Computed values

Compound, System, Functional, Remark, "Difference of the Ta 4f binding energy from that of gaseous TaF5 (the solid's counted from the Fermi level, and the gas's from the vacuum level) [eV]", Core-level Ta 4f binding-energy shift (relative to the mean line inside the electrode without the defect) [eV]
amorphous HfO₂ film with TaN(001) top and bottom electrodes and 4.8 × 10¹⁴ cm⁻² of extra oxygen, Ta atom (bonded to 2 O at 2.01 to 2.02 Å and 4 N at 2.11 to 2.38 Å; bonded to the added O; in the electrode's outer plane) at interstitial O (1.9 Å into the amorphous HfO2 from the electrode's outer plane) in a stack, r2SCAN ΔSCF, "atoms' shifts narrowly missed their lab check; one small model of the interface; the stack has a lower, rebuilt form; includes a wider rearrangement of the stack", -11.53, 0.33